Simulation summary

## Y₄PdZn₂Al, slab model of the (101̄0) surface, about 7 Å thick ({211} on the underlying cubic axes), with Ga for the outermost Al
r2SCAN meta-GGA results
work function: 3.19 eV

## MgPtAu₆ (C2/m, no. 12)
r2SCAN meta-GGA results
lattice constant a: 5.709 Å
lattice constant b: 5.709 Å
lattice constant c: 8.867 Å